Computed values

## Pd2CuSb in No. 225, (221) surface
r2SCAN results
work function: 4.56 eV

## PdCu47Ge6 in No. 1, (001) surface
the study of adsorption in HSE06+D4 (starting from r²SCAN's structures) results
adsorption energy of CO by HSE06+D4: -0.75 eV

## CaAlBO4 in No. 4
r2SCAN results
calculated least direct gap: 5.83 eV

## NiW4S8 in No. 160
r2SCAN results
density: 7.73 g/cm³
energy above competing phases: 59 meV/atom
cohesive energy: 5.41 eV/atom

## Ga3O4 in No. 186
r2SCAN results
volume: 11.6 Å³ per atom

## Ni2OsTe6 in P-31m, (0001) surface
the study of adsorption in HSE06 (starting from r²SCAN's structures) results
adsorption energy of H by HSE06: -0.36 eV
adsorption energy of S by HSE06: 0.82 eV
adsorption energy of H less that of S by HSE06: -1.18 eV

## Al2O3 in Pm
r2SCAN results
magnetic moment: 0.00 μB per atom

## TmHfN2 in No. 141, (101) surface
r2SCAN results
work function: 2.38 eV

## Cu23O12 in No. 164
r²SCAN+U+rVV10 results
remark: the magnetic order is undecided
magnetic moment: 0.03 μB per atom

## CuMgGa2Si3BN8 in No. 7
HSE06 results
calculated band gap: 3.61 eV

## Rb2AcF5 in No. 63
PBE0 results
calculated band gap: 8.19 eV

## Li8Zn4GaGe2VS16 in P-42m
r²SCAN+rVV10 results
volume: 19.5 Å³ per atom